Computed values

- ordered K<sub>0.5</sub>Li<sub>0.5</sub>NbO<sub>3</sub> in R3m, No. 160, +1.6% biaxial strain in (0001), no Poisson relaxation: r2SCAN (remark: doubtful) hole effective mass (harmonic mean over directions) 2.199 m_0
- alpha-CsSO2F in Pnma, -1% biaxial strain in the (001) plane: PBEsol hole effective mass (harmonic mean over directions) 9.282 m_0, E<sub>strain</sub> 0.441 meV atom⁻¹, avg. in-plane stress (+ = tension) -0.240 GPa
- ZrSi<sub>5</sub>N<sub>8</sub> in I-4, No. 82, -0.75% (001) biaxial strain: LDA (remark: doubtful) hole effective mass (harmonic mean over directions) 1.516 m_0
- ordered GeSe<sub>0.5</sub>Te<sub>0.5</sub>, 2D sheet: LDA hole effective mass (harmonic mean over directions) 0.082 m_0
- ordered Sn<sub>0.5</sub>Si<sub>0.5</sub>O<sub>2</sub> in P2, No. 3: LDA (remark: doubtful) hole effective mass (harmonic mean over directions) 4.981 m_0
- scandium niobate in Cmmm, No. 65: PBE+rVV10L hole effective mass (harmonic mean over directions) 2.221 m_0
- ordered In<sub>0.5</sub>GaAl<sub>0.5</sub>O<sub>3</sub> in R3, No. 146, +2.4% biaxial strain in (0001), no Poisson relaxation: PBEsol (remark: doubtful) hole effective mass (harmonic mean over directions) 1.692 m_0
- MnZrO<sub>3</sub> in R-3, No. 148, +1.6% strain along [1-100], no Poisson relaxation: PBEsol (remark: doubtful) hole effective mass (harmonic mean over directions) 4.526 m_0
- ordered Ge<sub>0.3</sub>Si<sub>0.7</sub> in Imm2, No. 44: PBE hole effective mass (harmonic mean over directions) 0.172 m_0
- ordered CdS<sub>0.5</sub>Se<sub>0.5</sub> in Cm, No. 8, +3% [100]/[010] shear strain: LDA hole effective mass (harmonic mean over directions) 0.195 m_0, E<sub>strain</sub> 1.103 meV atom⁻¹, shear stress 0.454 GPa
- ordered Sc<sub>0.125</sub>In<sub>0.5</sub>Al<sub>0.375</sub>N in Pm, No. 6: PBEsol hole effective mass (harmonic mean over directions) 0.592 m_0
- sodium disilicate in I4<sub>1</sub>/a, No. 88: PBE hole effective mass (harmonic mean over directions) 5.774 m_0
- antifluorite sodium telluride: PBE hole effective mass (harmonic mean over directions) 0.646 m_0
- Y<sub>2</sub>NBr<sub>3</sub> in Ibam, No. 72, external pressure of 3 GPa: r2SCAN hole effective mass (harmonic mean over directions) 0.662 m_0
- Sr<sub>2</sub>InTaO<sub>6</sub> in P4/mmm, No. 123: LDA (remark: doubtful) hole effective mass (harmonic mean over directions) 0.627 m_0
- titanium orthosilicate in Cmmm, No. 65: PBE hole effective mass (harmonic mean over directions) 1.786 m_0
- antifluorite lithium telluride, external pressure of 2 GPa: RPBE hole effective mass (harmonic mean over directions) 0.470 m_0
- Na<sub>2</sub>CuSi<sub>2</sub>O<sub>6</sub> in P2<sub>1</sub>/c, No. 14: PBE+U+D3(BJ) hole effective mass (harmonic mean over directions) 4.787 m_0, maximum local spin moment 0.670 μ_B
- ordered K<sub>0.8</sub>Na<sub>0.2</sub>Cl in C2/m, No. 12: PBE hole effective mass (harmonic mean over directions) 1.759 m_0
- K<sub>4</sub>CdP<sub>2</sub> in R-3m, No. 166, +1.6% strain along [11-20], no Poisson relaxation: MS2 (remark: doubtful) hole effective mass (harmonic mean over directions) 2.364 m_0
- AgBP<sub>2</sub>S<sub>6</sub>, 2D sheet, isotropic in-plane strain of -1.5%: PBE hole effective mass (harmonic mean over directions) 0.892 m_0, E<sub>strain</sub> 3.090 meV atom⁻¹, average in-plane stress (tensile positive) -1.005 N/m
- Li2BaMgP2O8 in P-3: revPBE+D3(BJ) (remark: doubtful) hole effective mass (harmonic mean over directions) 3.177 m_0
- ordered W<sub>0.5</sub>Mo<sub>0.5</sub>SSe in Pm, No. 6, +1.5% (001) biaxial strain: GFN1-xTB (tight binding) hole effective mass (harmonic mean over directions) 0.560 m_0, E<sub>strain</sub> 4.799 meV atom⁻¹, avg. in-plane stress (+ = tension) 2.774 GPa
- Sr<sub>2</sub>HfSnO<sub>6</sub> in P4/mmm, No. 123: PBE hole effective mass (harmonic mean over directions) 1.292 m_0